{"formula": "clean α-Al2O3(1-102)", "case": "surface Al atom (bonded to 5 O, and to S of the adsorbate; level with the adsorbate-free surface's top heavy atom) beside reacted EtSH (split into C2H5S (on Al) and H (on O)), adsorbed at a surface density of 0.82 × 10¹⁴ per cm²", "xc": "HSE06 ΔSCF on r2SCAN+rVV10 geometries", "remark": "its lab check passed, but had no case like this; its calibration, in a metal, may not carry over; other products may be lower", "core-level Al 2p3/2 binding energy (from the vacuum level of the adsorbate-free surface, calibrated to one measured line) [eV]": 78.83}
{"formula": "uncovered (111) face of aluminum", "case": "surface Al atom (bonded to 9 Al, and to O of the adsorbate; 0.2 Å above the adsorbate-free surface's top heavy atom) beside intact adsorbed Si(OEt)4, adsorbed at a surface density of 0.91 × 10¹⁴ per cm²", "xc": "r2SCAN ΔSCF on r2SCAN+rVV10 geometries", "remark": "its lab check passed, but had no case like this", "core-level Al 2p3/2 binding energy (from the Fermi level, calibrated to one measured line) [eV]": 73.06, "core-level Al 2p3/2 binding-energy shift (relative to the substrate's own line) [eV]": 0.41, "initial-state part of the Al 2p3/2 shift (relative to the substrate's own line) [eV]": 0.48, "final-state (screening) part of the Al 2p3/2 shift (relative to the substrate's own line) [eV]": -0.07}